Computed values

DFT (PBE) run on Ba3Ir2O9 in R-3m finished: density = 7.80 g/cc, formation energy with respect to competing phases = -69 meV atom⁻¹, cohesive energy Ec = 5.15 eV/atom
DFT (r2SCAN) run on Ca2Rh2In in C2/c, monoclinic finished: density = 5.99 g/cc, cohesive energy Ec = 4.05 eV/atom, DOS at EF = 0.43 per eV per atom
DFT (r2SCAN) run on KMn2FeS4 in P2/c, monoclinic finished: density = 2.67 g/cc, formation energy with respect to competing phases = 19 meV atom⁻¹, cohesive energy Ec = 4.04 eV/atom
DFT (r2SCAN) run on HfCu4Ga3 in P4/mmm, tetragonal finished: density = 9.50 g/cc, cohesive energy Ec = 3.94 eV/atom, DOS at EF = 0.30 per eV per atom